Simulation summary

Al3P2As [Cm, #8]; GW (G0W0@PBE); calculated band gap Eg: 2.53 eV
GaLiSeS [Cm, #8]; GW (G0W0@PBE); calculated band gap Eg: 1.44 eV